First-principles data

Crystal	Symmetry	System	Functional	Result
BaMgCd	P-6m2	-	r²SCAN	ab-plane ρ × λ 14.10 10⁻¹⁶ Ω m²; c-axis resistivity scaling figure of merit (ρ0λ) 23.37 10⁻¹⁶ Ω m²
NiNbAl2	P4/mmm	-	r2SCAN+rVV10	ab-plane ρ × λ 11.95 10⁻¹⁶ Ω m²; c-axis resistivity scaling figure of merit (ρ0λ) 10.53 10⁻¹⁶ Ω m²
RuIr2	I4/mmm	-	PBEsol	ab-plane ρ × λ 4.108 10⁻¹⁶ Ω m²; c-axis resistivity scaling figure of merit (ρ0λ) 5.851 10⁻¹⁶ Ω m²
L10 PtPd	P4/mmm	-	PBEsol	ab-plane ρ × λ 3.953 10⁻¹⁶ Ω m²; c-axis resistivity scaling figure of merit (ρ0λ) 4.232 10⁻¹⁶ Ω m²
WTaCu2	P-6m2	-	PBEsol	ab-plane ρ × λ 6.484 10⁻¹⁶ Ω m²; c-axis resistivity scaling figure of merit (ρ0λ) 13.56 10⁻¹⁶ Ω m²
BaPd2Cu3	P6/mmm	-	PBEsol	ab-plane ρ × λ 14.55 10⁻¹⁶ Ω m²; c-axis resistivity scaling figure of merit (ρ0λ) 17.31 10⁻¹⁶ Ω m²; Poisson's ratio (Voigt–Reuss–Hill average) 0.321; longitudinal wave velocity of the polycrystalline aggregate 4.236 km s⁻¹; S-wave velocity of the polycrystalline material 2.173 km s⁻¹; Debye temperature (elastic) 281.2 K
BaCaCuAl	R3m	on the lattice of BaCaCuGa	PBEsol	ab-plane ρ × λ 21.06 10⁻¹⁶ Ω m²; c-axis resistivity scaling figure of merit (ρ0λ) 26.89 10⁻¹⁶ Ω m²
V2In	I4/mmm	-	r²SCAN	ab-plane ρ × λ 8.892 10⁻¹⁶ Ω m²; c-axis resistivity scaling figure of merit (ρ0λ) 50.16 10⁻¹⁶ Ω m²
TiAlB4	P6/mmm	(1,1) superlattice	PBEsol	ab-plane ρ × λ 11.76 10⁻¹⁶ Ω m²; c-axis resistivity scaling figure of merit (ρ0λ) 9.000 10⁻¹⁶ Ω m²; Poisson's ratio (Voigt–Reuss–Hill average) 0.208; longitudinal wave velocity of the polycrystalline aggregate 10.62 km s⁻¹; S-wave velocity of the polycrystalline material 6.450 km s⁻¹; Debye temperature (elastic) 1042 K
TiN	R3m	-	r²SCAN	ab-plane ρ × λ 37.38 10⁻¹⁶ Ω m²; c-axis resistivity scaling figure of merit (ρ0λ) 60.43 10⁻¹⁶ Ω m²; energy relative to the rock-salt phase 104.7 meV/atom
VRhGa	I4mm	-	r²SCAN	ab-plane ρ × λ 13.85 10⁻¹⁶ Ω m²; c-axis resistivity scaling figure of merit (ρ0λ) 7.853 10⁻¹⁶ Ω m²
BaPtZn2Ge	I4mm	-	PBEsol	ab-plane ρ × λ 17.02 10⁻¹⁶ Ω m²; c-axis resistivity scaling figure of merit (ρ0λ) 18.77 10⁻¹⁶ Ω m²; Poisson's ratio (Voigt–Reuss–Hill average) 0.338; longitudinal wave velocity of the polycrystalline aggregate 3.608 km s⁻¹; S-wave velocity of the polycrystalline material 1.784 km s⁻¹; Debye temperature (elastic) 217.6 K